First-principles data

Task: estimate the r2SCAN+rVV10 result for a (1 1 0)-oriented ordered Na0.5Li0.5SnN surface [No. 31].
Answer: surface energy γ 0.92 J/m2

Q: What does r2SCAN meta-GGA give for PaSc5C5 [No. 8]?
A: The elastic shear modulus is 85 GPa and the modulus of elasticity is 206 GPa.

Task: estimate the r2SCAN+U result for Ni16CrSi7O32 [No. 8].
Answer: max. atomic moment 1.72 μ_B, magnetic polarization J 0.00 T and magnetic energy difference ΔE = E_other − E_FM (lowest-energy other order) -11 meV per magnetic atom

Task: estimate the r2SCAN meta-GGA result for Ca3Ag3Zn8 [No. 71].
Answer: D_calc 6.08 g/cm3, E_compound − E_competing phases 12 meV/atom, cohesive energy (E_coh) 2.16 eV atom⁻¹ and DOS at the Fermi level 0.39 per eV per atom

Q: What does r2SCAN meta-GGA give for NaSr2Y2Os6Si6 [I4/mmm]?
A: The atomic volume is 20.6 A^3/atom.

Q: What does r2SCAN meta-GGA give for Hf2CS2 [No. 164]?
A: The D_calc is 7.72 g/cm3, the E_compound − E_competing phases is 111 meV/atom, the cohesive energy (E_coh) is 6.66 eV atom⁻¹ and the DOS at the Fermi level is 0.14 per eV per atom.

Q: What does r2SCAN+rVV10 give for GaAl2Sb3 [No. 31]?
A: The D_calc is 4.67 g/cm3, the E_compound − E_competing phases is 2 meV/atom and the cohesive energy (E_coh) is 3.38 eV atom⁻¹.

Q: What does r2SCAN meta-GGA give for CaMo3Se4 [No. 2]?
A: The D_calc is 5.85 g/cm3, the E_compound − E_competing phases is 36 meV/atom and the cohesive energy (E_coh) is 4.60 eV atom⁻¹.

Task: estimate the r2SCAN+rVV10 result for FeTh8Ru7Te8 [No. 216].
Answer: atomic volume 24.3 A^3/atom

Task: estimate the r2SCAN+U result for NiTi11O24 [No. 12].
Answer: B_0 229 GPa

Q: What does HSE06 hybrid DFT give for CsNaMoO4 [F-43m]?
A: The computed VBM–CBM gap is 5.70 eV.

Q: What does HSE06 hybrid DFT give for YCuMg2W4O16 [No. 13]?
A: The D_calc is 7.05 g/cm3.